Simulation summary

[transition-state theory on ωB97M-V//r²SCAN+rVV10] model SiOCH: methylated a-SiO2, 2.8 Si-CH3 nm⁻², 1.4 OH nm⁻², reaction O-H* + Ru(tmm)(CO)3 → O-Ru(CO)3(tmm·H)* (Ru(tmm)(CO)3 = tricarbonyl(trimethylenemethane)ruthenium) at a full inhibitor layer of (dimethylamino)trimethylsilane (bound by SiMe3(NMe2) + H* → SiC3H9* + C2H7N; 0.7 per nm²), cell footprint 1.45 nm², gas pressure set to 10 Pa (remark: not checked against measurements; one patch of a glass that a learned potential made; the product can fall back, so it assumes a further step that takes 1 s; the slab may have a lower form; with estimated vibrations): log10 of the net rate per site in s⁻¹, ignoring competing reactions (150 °C) = -18.3, log10 of the net rate per site in s⁻¹, ignoring competing reactions (250 °C) = -16.5, log10 of the net rate per site in s⁻¹, ignoring competing reactions (350 °C) = -16.1
[transition-state theory on rev-vdW-DF2//r²SCAN+rVV10] Ru (0001), bare, reaction Hf(MeCp)2Me(OMe) → C14H19HfO* + H* (by C-H scission; Hf(MeCp)2Me(OMe) = methoxo(methyl)bis(methylcyclopentadienyl)hafnium) at a full inhibitor layer of bis(dimethylamino)dimethylsilane (bound by SiMe2(NMe2)2 → SiC6H17N2* + ½ H2; 1.9 per nm²), less one molecule per cell,, cell footprint 1.57 nm², gas pressure set to 10 Pa (remark: not checked against measurements; assumes that the H is carried off; with estimated vibrations): log10 of the net rate per site in s⁻¹, ignoring competing reactions (150 °C) = 4.0, log10 of the net rate per site in s⁻¹, ignoring competing reactions (250 °C) = 2.9, log10 of the net rate per site in s⁻¹, ignoring competing reactions (350 °C) = 1.8